Computed values

DFT-PBEsol run on Ca₂Pt₄Ga₃Al (space group P-4m2), Vac_Pt⁰ (site 2 of 3), 30-atom supercell, referenced to the pure elements finished: defect formation energy = 2.1 eV
PET-OMat-S (machine-learned potential) run on CaMg₂S₃ (space group Immm), Cuᵢ⁰, 30-atom supercell, referenced to the pure elements finished: defect formation energy = 2.1 eV
DFT-PBEsol run on Zr5CN4 (space group Immm), neutral Zr vacancy (site 1 of 3), 30-atom cell, from the pure elements finished: defect formation energy = 3.7 eV
DFT-r2SCAN run on Sc₃IrO₇ (space group C222₁), Scᵢ⁰, 44-atom supercell, referenced to the pure elements (remark: not the ground state) finished: defect formation energy = -5.8 eV
DFT-r2SCAN run on BaGaP₂O₈ (space group P-3), Gaᵢ⁰, 36-atom supercell, referenced to the pure elements finished: defect formation energy = -6.6 eV
DFT-PBEsol run on ordered In₀.₇₅Al₀.₂₅As (space group P-4m2), Vac_As⁰ (next to 2 Al and 2 In), 32-atom supercell, referenced to the pure elements finished: defect formation energy = 2.9 eV
r2SCAN+rVV10+SOC run on Ti₂Sn₂SSe₇ (space group P3m1), S_Se⁰ (site 7 of 7), 36-atom supercell, referenced to the pure elements (remark: doubtful: it includes the strain energy of another functional's geometry) finished: defect formation energy = -0.3 eV
DFT-r2SCAN run on TiV₅Sb₂ (space group P-4m2), Ti_V⁰ (site 1 of 2), 32-atom supercell, referenced to the pure elements finished: defect formation energy = -0.1 eV
DFT-HSE06 run on LaY5Al4 (space group P4/mmm), neutral La vacancy, 40-atom cell, from the pure elements (remark: doubtful: it includes the strain energy of another functional's geometry) finished: defect formation energy = 1.7 eV
DFT-PBEsol run on Sc₅CuS₈ (space group F-43m), Cu_S⁰ (next to 4 Sc), 28-atom supercell, referenced to the pure elements finished: defect formation energy = 5.0 eV
DFT-HSE06 run on TaNbMo6 (space group P4/mmm), neutral Nb-on-Mo antisite (site 3 of 3), 32-atom cell, from the pure elements (remark: doubtful: it includes the strain energy of another functional's geometry) finished: defect formation energy = 0.0 eV
DFT (LDA) run on ordered In₂.₅Ga₀.₅S₄ (space group I-4), Hᵢ⁰, 28-atom supercell, referenced to the pure elements (remark: doubtful: it includes the strain energy of another functional's geometry) finished: defect formation energy = 0.4 eV
DFT-PBEsol run on In3GaPSb3 (space group R3m), neutral Ga interstitial, 32-atom cell, from the pure elements finished: defect formation energy = 1.2 eV
DFT-r2SCAN run on Y₈C₃NS₄ (space group R-3m), Vac_S⁰ (site 1 of 2), 32-atom supercell, referenced to the pure elements finished: defect formation energy = 5.2 eV
DFT-HSE06 run on Ti₆NO₂ (space group P-31m), Oᵢ⁰, 27-atom supercell, referenced to the pure elements (remark: doubtful: it includes the strain energy of another functional's geometry) finished: defect formation energy = -4.7 eV
DFT (LDA) run on Zn8S5Se2Te (space group P3m1), neutral Te-on-Zn antisite (site 5 of 8), 48-atom cell, from the pure elements (remark: doubtful: it includes the strain energy of another functional's geometry) finished: defect formation energy = 3.2 eV